{"formula": "Ru16IrCo", "sg": "C2/m", "xc": "GFN1-xTB (tight binding)", "energy of mixing from IrRu8 and CoRu8 in the I4/mmm structure [meV/atom]": -3.568}